reaction H2* → 2 H* on Ni/Si-terminated NiSi(111) precovered with 1.9 (EtCp) per nm², periodic surface cell of 1.54 square nanometres; rev-vdW-DF2 (remark: this method missed its lab check on clean surfaces' barriers; the clean surface's cell may differ in width; it binds differently on the clean surface); ΔΔE_TS (covered − clean, each vs. gas phase): 0.08 eV
amorphous In-Ga-Zn oxide (In:Ga:Zn = 1:4:1), Zn atom (with a share of the trapped electrons; neighbours O at 2.02, 2.04 and 2.04 Å; nearest metal In at 2.57 Å; 2.3 Å from the defect) at interstitial H (charge -1; as a hydroxyl; nearest metals Zn at 2.3 Å, Ga at 2.3 Å, In at 2.5 Å, Ga at 2.8 Å and Ga at 3.0 Å); LAK on r2SCAN geometries (remark: such values missed their lab check; a learned potential made the glass; metals trap two of the electrons, and in HSE06 such forms are almost never as stable as charge +1); QCC C_Q for Zn-67: -11.0 MHz; electric field gradient asymmetry parameter: 0.39
hydrogenated amorphous silicon carbide (SiC:H) with 42% H (modelled as Si40C44H60), reaction Si-C + HBr → Si-Br + H-C of one molecule with one Si-C bond, at one 1.88 Å bond picked as typical, with the attacked Si bonded to 3 C and 1 Si, and the leaving C to 2 H and 2 Si at angles of 101°, 113° and 116° to the bond; PBE0-D3(BJ) on r2SCAN+rVV10 geometries (remark: barely checked against measurements; the glass is a bond-switching model; other bonds change too; probably about 0.2 eV too low, to judge by coupled cluster on molecules; a higher saddle may lie on the way); relative TS energy ΔETS (w.r.t. the gas-phase reactant and guest-free glass): 1.99 eV; energy barrier relative to the most stable pre-reaction complex at the bond: 0.57 eV
the aqueous cleavage of the Hf-O bond of Hf(OSiH3)2(OH)-OSiH3 (a cluster model of a silicate of Hf) by acid hydrolysis with H3O⁺, 3 further explicit waters, etchant at 1 mol/L, hydrolysis; r2SCAN-D4/SMD//B3LYP-D4 (remark: this method missed its lab check; includes the metal's uptake of water; the metal may hold too few waters; forms with a further bridge, which can be much lower, were left out); free energy of the pre-reaction complex with respect to the isolated reactants at 25 °C: -59.8 kJ mol⁻¹; Gibbs energy of the activated complex for hafnium–oxygen bond rupture minus that of the isolated reactants at 25 °C: 0.0 kJ mol⁻¹; relative Gibbs energy of the post-reaction complex (25 °C, separated reactants as zero): -23.6 kJ mol⁻¹
MgO (Fm-3m), Au on Mg's site, net spin 0 μB at charge +3 and 1 μB at charge +2; DFT (r2SCAN) (remark: this method missed its lab check); (3+/2+) thermodynamic transition level above the valence band edge: 0.05 eV; (3+/2+) thermodynamic transition level below the conduction band edge: 5.64 eV
a shorted capacitor of polar (Pca21) Hf0.5Zr0.5O2 (001) on Ti-ended TiN(111) and under RuAl(110), 8 cation planes thick, ordered alloy, rock-salt TiN and CsCl-type RuAl strained to fit the film, abrupt single-domain model, polarization counted from cubic fluorite, at the bottom electrode; LDA on r2SCAN+rVV10 geometries (remark: the same calculation in r2SCAN+rVV10 missed its lab check; includes any change in the interface's bonding); n-type SBH difference between polarization states (away from minus toward the electrode): 0.54 eV
In-Zn-O in the amorphous phase (In:Zn at. ratio 1:5), Zn atom (bonded to 4 O; 3.27 Å from the defect) at an O vacancy holding two H (charge 0; as two H on metals; the missing O was bonded to 2 In and 2 Zn; nearest metals Zn at 2.1 Å, Zn at 2.1 Å, In at 2.2 Å, In at 2.8 Å and Zn at 3.2 Å); DFT (r2SCAN) (remark: not checked against measurements; a learned potential made the glass; with the core hole its sign may differ); initial-state chemical shift of the Zn 1s binding energy from its mean in the defect-free film: -0.28 eV; initial-state ΔBE(Zn 1s) vs. the same atom without the defect: -0.05 eV
bare β-Ga2O3(010), ordered monolayer of the amine C6H7N (R-NH2 → RNH2*, R = phenyl), 4.37 molecules per nm², 3 per cell; r2SCAN+rVV10 on rev-vdW-DF2 geometries (remark: not checked against measurements; the uncoated surface has a lower, rebuilt form); ΔE_rxn per molecule (vs uncoated surface + gas, negative if favourable): -1.85 eV
the reaction Ru(Me-amd)2(CO)2* → Ru(Me-amd)(CO)2* + Me-amd* on Al-terminated RuAl(100) precovered with 22.3 Ru per nm², 1.61 nm² cell, Me-amd: N,N'-dimethylacetamidinate; r2SCAN+rVV10//rev-vdW-DF2 (remark: the same calculation in rev-vdW-DF2 missed its lab check on clean surfaces' barriers; the surface itself rearranges; may include the slab's own magnetism; the layer rearranges into a higher form than its reference, and a lower one may exist; the search may have missed a lower arrangement of the layer; no saddle, as the path falls straight to the products); maximum energy along the proposed reaction path, relative to the gas-phase reactant: -6.74 eV
Lu-doped polar orthorhombic ZrO2 (Pca2₁) with Lu on 6.25% of cation sites and charge-compensating vacancies on 1.56% of O sites, lattice-matched to the polar phase's (111) plane under +2% biaxial strain, own minimum-energy orientation, cation disorder from a single Zr30Lu2O63 SQS; DFT (r2SCAN) (remark: not checked against measurements); energy above the polar Pca2_1 film: 0.0 meV per formula unit
pristine W(110), ordered monolayer of the phosphonic acid C18H39O3P (R-PO(OH)2 → RPO3H* + ½ H2, R = octadecyl), 3.54 molecules/nm², 1 per cell; rev-vdW-DF2 (remark: this kind of calculation missed its lab check); molecular layer thickness, taken as the vertical distance from the uncoated surface's top atom to the layer's top atom, H not counted: 18.1 Å
2L ZnCl2 (CdI2-type) in antiparallel AbC AcB stacking, sites labeled bottom to top, uppercase for anions and lowercase for cations; optB86b-vdW (remark: not checked against measurements); vacuum-aligned VBM (upper-side vacuum): -7.895 eV; conduction band edge with respect to the vacuum level above the slab: -3.555 eV
pristine NiO(100) surface, etch step CF3I(g) → CF3 (near the surface, with no covalent bond to it) + I (on 2 Ni) (CF3I breaking its C-I bond), in-plane supercell area: 1.38 nm2; rev-vdW-DF2//r2SCAN+rVV10 (remark: not checked against measurements; no Hubbard U; other bonds change too); E_product − E_reactants for the same dissociation (reactants separated, product the lowest in energy found and possibly bonded otherwise than written): -1.78 eV
Ga-Zn-O in the amorphous phase (Ga:Zn at. ratio 2:1), O atom (bonded to 3 Ga; 3.37 Å from the defect) at interstitial H (charge -1; as a hydroxyl; nearest metals Ga at 2.4 Å, Zn at 2.7 Å, Ga at 2.7 Å, Ga at 3.0 Å and Zn at 3.1 Å); DFT (r2SCAN) (remark: not checked against measurements; a learned potential made the glass; metals trap two of the electrons; without the cell's charged background, about 0.2 eV higher per unit of positive charge; with the core hole its sign may differ); initial-state chemical shift of the O 1s binding energy from its mean in the defect-free film: 0.59 eV; initial-state ΔBE(O 1s) vs. the same atom without the defect: -0.03 eV
hexagonal lanthanum oxide, Ge substitutional on La paired with a N substitutional on O, charge +3, spin 1/2, on the O site with 4 La at a mean 2.39 Å, about C1 symmetry, nucleus: O with 1 N at 1.35 Å and 5 La at 2.76 to 3.17 Å, 1.35 Å from the atom with the most spin; hybrid DFT (HSE06); ¹⁷O HFC principal value Aii (lowest in magnitude): 20.4 MHz; oxygen-17 hyperfine interaction tensor eigenvalue with the middle absolute value: 24.0 MHz; ¹⁷O A-tensor eigenvalue of largest magnitude: -134 MHz; core contribution to the ¹⁷O Fermi contact term: 42.7 MHz
In-Ga-O in the amorphous phase (In:Ga at. ratio 1:1), Ga atom (neighbours O at 1.82, 1.84 and 1.89 Å; H at 1.58 Å; nearest metal Ga at 2.98 Å; 1.58 Å from the defect) at an O vacancy holding two H (charge +2; as one H on metal and a hydroxyl; the missing O was bonded to 2 In and 1 Ga; nearest metals Ga at 1.8 Å, In at 2.3 Å, In at 2.9 Å, In at 3.7 Å and Ga at 3.7 Å); LAK on r2SCAN geometries (remark: such values missed their lab check; a learned potential made the glass); ⁷¹Ga NMR quadrupolar coupling parameter C_Q: -17.7 MHz; electric field gradient asymmetry parameter: 0.79
O-vacancy defect near the HfO2(100) (orthorhombic)/SiO2 (amorphous) interface, 0.7 Å beyond interface 1, inside orthorhombic HfO2; hybrid DFT (HSE06) (remark: one site in one model; this method missed its lab check); E(+1/0) − Ev, orthorhombic HfO2: 4.89 eV
amorphous phase of In-Ga-Zn-O with 2:1:3 cation stoichiometry, O atom (bonded to 2 In, 1 Ga and 1 Zn; 2.35 Å from the defect) at interstitial H (charge -1; as a hydroxyl; nearest metals In at 2.5 Å, In at 2.5 Å, Zn at 2.9 Å, In at 2.9 Å and Zn at 3.0 Å); DFT (r2SCAN) (remark: such values missed their lab check; a learned potential made the glass; metals trap two of the electrons, and in HSE06 such forms are almost never as stable as charge +1; includes a lasting rearrangement of the glass; the sign means little, as η is near 1); oxygen-17 quadrupolar coupling C_Q: 2.59 MHz; electric field gradient asymmetry parameter: 0.97
CaCuSn (No. 44), structure optimized with r2SCAN, axes chosen so that b > c > a; DFT (PBEsol); product of bulk resistivity and electron mean free path for current along a, with constant mean free path: 16.4 ×10⁻¹⁶ Ω m²; ρλ along the b axis at constant λ: 39.6 ×10⁻¹⁶ Ω m²; resistivity–mean free path product for transport along c, constant-λ approximation: 38.1 ×10⁻¹⁶ Ω m²; product of bulk resistivity and electron mean free path ρ0λ (constant λ, conductivity averaged over directions): 26.7 ×10⁻¹⁶ Ω m²
NiSi2 (nickel disilicide) (No. 225), C interstitial, ground-state configuration, C adjacent to 3 Si and 1 Ni; DFT (r2SCAN); q_Bader(C): -2.37 e; QTAIM atomic basin volume of C: 13.4 Å^3
c-boron nitride, Zn substitutional on B, charge 0, spin 1/2, about C3v symmetry, nucleus: N with 4 B at 1.55 to 1.57 Å, 5.36 Å from the atom with the most spin, mean of 3 alike; hybrid DFT (HSE06); smallest-magnitude principal value of the ¹⁴N hyperfine tensor: 0.46 MHz; intermediate-magnitude principal value of the ¹⁴N hyperfine tensor: 0.49 MHz; A(¹⁴N) principal value (largest in magnitude): 2.91 MHz; core-polarization contribution to the ¹⁴N isotropic hyperfine coupling constant: -0.76 MHz
rutile SnO2 (P42/mnm), In on Sn's site, charge 0, spin 1/2, about Cs symmetry, nucleus: Sn with 6 O at 2.04 to 2.07 Å, 4.74 Å from the atom with the most spin; DD-PBE0 on HSE06 geometries; local spin population from Voronoi analysis: 0.000 electrons
C(111):H diamond surface, one H per top C atom, etch step (*C)3CH + O(g) → (*C)3C• + OH(g) (O• taking H), in-plane supercell area: 0.88 nm2; HSE06-D3(BJ)//r2SCAN+rVV10 (remark: not checked against measurements; other bonds change too); ΔE_rxn (separated reactants → separated products): -0.13 eV; ΔE_rxn (separated reactants → adsorbed products, before desorption): -4.36 eV; energy change on desorption of the gaseous product: 4.23 eV
aluminum at the coincidence-lattice interface between the (001) faces of W and TiN, interfacial solute density of one atom per 0.80 nm², 8:9 surface cells in coincidence at 45°, TiN side strained by -0.2% and -0.2%; RPBE (remark: the same calculation in r2SCAN missed its lab check; an idealized interface, with no sites tried inside the TiN); Rice-Wang ΔW_sep per solute, solute retained on the cleaved TiN surface (< 0 embrittling): 2.14 eV
o-hafnium oxide (No. 29), Si substitutional on Hf paired with an O monovacancy, charge -1, spin 1/2, on the O site with 3 Hf at a mean 2.10 Å, about C1 symmetry, nucleus: Hf with 6 O at 2.00 to 2.29 Å, 3.28 Å from the atom with the most spin; r2SCAN on HSE06 geometries (remark: the electron may be partly the host's own); local spin population from Voronoi analysis: 0.074 electrons
SiO2 on Si(110), interstitial O (charge 0; 7.9 Å into the Si from the interface; nearest its centre are O at 0.0 Å, Si at 1.6 Å and Si at 1.6 Å) in a stack; PBEsol on HSE06 geometries (remark: atoms' shifts narrowly missed their lab check; one small model of the interface); mean initial-state Si 2p core-level shift (CLS) in binding energy due to the defect for 4 atoms at 4.0 Å from its centre: 0.05 eV
amorphous In-Zn oxide (In:Zn = 5:1), In atom (bonded to 6 O; 3.59 Å from the defect) at an O vacancy holding one H (charge -1; as H on metal; the missing O was bonded to 4 In; nearest metals In at 1.7 Å, In at 2.4 Å, In at 2.4 Å, In at 2.8 Å and Zn at 3.4 Å); DFT (r2SCAN) (remark: such values missed their lab check, which had only other elements; a learned potential made the glass; metals trap two of the electrons, and in HSE06 such forms are almost never as stable as charge +1); ¹¹⁵In quadrupolar coupling constant C_Q: 146 MHz; electric field gradient asymmetry parameter: 0.55
reaction Ti(CH3)2Cp2* → Ti(cyclo[CCHCHCHCH])(CH3)2(Cp)* + H* on Si-terminated C54-TiSi2(111) precovered with 8.8 Cl per nm², periodic surface cell of 1.82 square nanometres; harmonic transition-state theory on RPBE//rev-vdW-DF2 (remark: the barrier may be far too high, as the path may not begin at the reactant's lowest pose; the surface itself rearranges; counts from the reactant's rearranged layer; the top may be too high, as its layer is in a higher form than the reactant's; may include a further rebuilding of the surface; may be too fast, as any rise to the separated fragments isn't counted); common logarithm of the reaction probability per surface collision from the gas phase at 300 °C, layer blocking not included: -39.5
V_C near the nitrided SiO2/4H-SiC interface on the polar faces, 6.4 Å into the 4H-SiC from interface 1, the Si face, (0001), of 4H-SiC against nitrided SiO2, at a site bonded to 4 Si; hybrid DFT (HSE06) (remark: one site in one model; this method missed its lab check); Franck–Condon level for +1 → 0 above the valence band top of 4H-SiC: 2.19 eV; Franck-Condon relaxation energy in charge state 0 after the vertical transition from +1: 0.68 eV; Franck–Condon level for 0 → +1 above the valence band top of 4H-SiC: 0.81 eV; Franck-Condon relaxation energy in charge state +1 after the vertical transition from 0: 0.70 eV; configuration-coordinate difference ΔQ between the +1 and 0 charge states: 2.1 amu^½ Å
isolated In adatom at the A step of stepped Al(111) (square microfacet); transition-state theory on r2SCAN+rVV10 (remark: this method missed its lab check on barriers); hop-over (roll-over) step-descent rate per path at 25 °C: 3.4e+08 s⁻¹; hop-over (roll-over) step-descent rate per path at 100 °C: 1.7e+09 s⁻¹; hop-over (roll-over) step-descent rate per path at 250 °C: 1.1e+10 s⁻¹; hop-over (roll-over) step-descent rate per path at 400 °C: 2.9e+10 s⁻¹
bilayer of CdI2-type ZnBr2 on SnSe2 in parallel AbC BcA stacking (sites lettered from the bottom), stacking listed bottom to top, anions in uppercase, layers strained to a common in-plane lattice constant; optB86b-vdW (remark: not checked against measurements); vacuum-aligned VBM (upper-side vacuum): -5.914 eV; conduction band edge with respect to the vacuum level above the slab: -5.279 eV
amorphous phase of In-Ga-Zn-O with 3:2:1 cation stoichiometry, In atom (bonded to 5 O; 3.85 Å from the defect) at interstitial H (charge -1; as H on metal; nearest metals Ga at 1.6 Å, Ga at 2.9 Å, In at 3.0 Å, Zn at 3.5 Å and Ga at 3.5 Å); LAK on r2SCAN geometries (remark: such values missed their lab check, which had only other elements; a learned potential made the glass; usually not the lowest form at this charge); ¹¹⁵In quadrupolar coupling constant C_Q: -256 MHz